| Formula | Space group | Method | Remark | Result |
|---|---|---|---|---|
| Ag2PbMo2O8 | #166 | MACE-MPA-0 (machine-learned potential) | - | elastic constant C44 8.89 GPa; Hill-averaged Poisson ratio 0.402; longitudinal sound speed in the polycrystalline material 3.634 km/s; transverse wave speed c_T in a polycrystalline solid 1.471 km/s; Debye characteristic temperature from elastic data 195.6 K |
| LaCdIn5 | #123 | DFT-PBEsol | without LO-TO splitting | ω_max(Γ) 156 cm⁻¹ |